{"compound": "La2NiRh2", "space_group": "Cmce", "method": "r2SCAN", "mean Bader charge (La) [e]": 1.32, "mean Bader charge (Ni) [e]": -0.43, "mean Bader charge (Rh) [e]": -1.11}
{"compound": "SrZn2GaAl", "space_group": "I4mm", "method": "r2SCAN", "mean Bader charge (Sr) [e]": 1.35, "mean Bader charge (Zn) [e]": -0.51, "mean Bader charge (Ga) [e]": -0.85, "mean Bader charge (Al) [e]": 0.52}
{"compound": "RbUO2(NO3)3", "space_group": "R-3c", "method": "r2SCAN", "mean Bader charge (Rb) [e]": 0.92, "mean Bader charge (U) [e]": 3.05, "mean Bader charge (N) [e]": 0.89, "mean Bader charge (O) [e]": -0.60}
{"compound": "Ag3RhF6", "space_group": "P2_1/c", "method": "r2SCAN", "mean Bader charge (Ag) [e]": 0.81, "mean Bader charge (Rh) [e]": 1.63, "mean Bader charge (F) [e]": -0.68}
{"compound": "FeCo6Ni", "space_group": "Amm2", "method": "r2SCAN", "mean Bader charge (Fe) [e]": 0.32, "mean Bader charge (Co) [e]": -0.01, "mean Bader charge (Ni) [e]": -0.25}
{"compound": "La2Pd6Ge", "space_group": "R-3m", "method": "r2SCAN", "mean Bader charge (La) [e]": 1.59, "mean Bader charge (Pd) [e]": -0.55, "mean Bader charge (Ge) [e]": 0.14}
{"compound": "DyCo(CN)6·4H2O", "space_group": "Cmcm", "method": "r2SCAN+rVV10", "mean Bader charge (Dy) [e]": 2.32, "mean Bader charge (Co) [e]": 1.01, "mean Bader charge (C) [e]": 0.92, "mean Bader charge (O) [e]": -1.25, "mean Bader charge (N) [e]": -1.49, "mean Bader charge (H) [e]": 0.63}
{"compound": "K2Sn3Cl8", "space_group": "C2/m", "method": "r2SCAN+rVV10", "mean Bader charge (K) [e]": 0.88, "mean Bader charge (Sn) [e]": 1.32, "mean Bader charge (Cl) [e]": -0.71}
{"compound": "Sr3RhRu2O9", "space_group": "P-3m1", "method": "r2SCAN", "mean Bader charge (Sr) [e]": 1.65, "mean Bader charge (Rh) [e]": 1.52, "mean Bader charge (Ru) [e]": 1.96, "mean Bader charge (O) [e]": -1.15}
{"compound": "C12H20O2", "space_group": "P2_1", "method": "r2SCAN+rVV10", "mean Bader charge (C) [e]": 0.07, "mean Bader charge (H) [e]": 0.08, "mean Bader charge (O) [e]": -1.19}
{"compound": "Mg2Zr3NiIr2Al", "space_group": "Amm2", "method": "r2SCAN", "mean Bader charge (Mg) [e]": 1.50, "mean Bader charge (Zr) [e]": 1.50, "mean Bader charge (Ni) [e]": -3.00, "mean Bader charge (Ir) [e]": -2.90, "mean Bader charge (Al) [e]": 1.31}
{"compound": "Pb2(BO3)Br", "space_group": "P321", "method": "r2SCAN", "mean Bader charge (Pb) [e]": 1.40, "mean Bader charge (B) [e]": 2.41, "mean Bader charge (O) [e]": -1.49, "mean Bader charge (Br) [e]": -0.74}